crystal & symmetry & case & functional & remark & bulk modulus B$_{0}$ [GPa] \\
\hline
BaSrZn4O6 & C2/m & - & rigid-ion Morse (force field) & doubtful: it relaxed to a cell whose proportions differ from the given one's by over 8% & 65 \\
Bi$_{4}$SnTe$_{4}$ & C2/m & - & PET-OMAD-S (machine-learned potential) & - & 23 \\
CrCu3 & Pm-3m & on the lattice of CrIr3 & PET-OMat-S (machine-learned potential) & - & 77 \\
Co$_{5}$GaAs & P4/mmm & - & PET-OMat-S (machine-learned potential) & - & 169 \\
CsY$_{2}$TlS$_{4}$ & P-6m2 & - & PET-MAD-S 1.6 (machine-learned potential) & - & 45 \\
CrFe$_{3}$ & Pm-3n & - & PET-OMat-S (machine-learned potential) & - & 216 \\
RbLaS2 & R-3m & - & HSE06 & - & 40 \\
YZnGa & P-6m2 & - & PET-OMAD-S (machine-learned potential) & - & 73 \\
Rb$_{2}$CaCl$_{2}$Br$_{2}$ & I4/mmm & - & r²SCAN & - & 19 \\
KAuSe$_{2}$ & P4/mbm & - & r²SCAN & - & 25 \\
TiNi6Pb & P4/mmm & on the lattice of TiNi6Ge & HSE06 & - & 286 \\
Sc$_{2}$Cu$_{2}$Al & P4/mbm & - & PET-MAD-S 1.6 (machine-learned potential) & - & 79 \\
Ta2VMo5 & I4/mmm & - & r²SCAN & - & 248 \\
Co$_{4}$ZnAl$_{3}$ & P4/mmm & - & r²SCAN & - & 195 \\
In$_{3}$Al$_{2}$BAs$_{6}$ & P3m1 & - & MACE-MPA-0 (machine-learned potential) & - & 63 \\
RuNi$_{4}$ & Immm & - & PET-OMat-S (machine-learned potential) & - & 214 \\
BeCdHgS$_{3}$ & P3m1 & - & MACE-MPA-0 (machine-learned potential) & - & 58 \\
KHBr$_{2}$ & R-3m & - & r²SCAN & - & 10 \\
ordered Mg$_{0.25}$Zn$_{0.75}$S$_{0.5}$Se$_{0.5}$ & Pmm2 & on the lattice of CdZn3S2Se2 & PET-MAD-S 1.6 (machine-learned potential) & - & 57 \\
ordered InP$_{0.4}$As$_{0.6}$ & I-4m2 & - & GFN1-xTB (tight binding) & - & 58 \\
ScZr$_{4}$TiSn$_{4}$ & P4/m & - & GGA-PBEsol & - & 109 \\
YSc2GaC & P4/mmm & - & HSE06 & - & 100 \\
Ta$_{4}$Nb$_{3}$W & P4/mmm & - & PET-MAD-S 1.6 (machine-learned potential) & - & 133 \\
AgCu$_{2}$AsSe$_{3}$S & Cm & - & MACE-MPA-0 (machine-learned potential) & - & 52 \\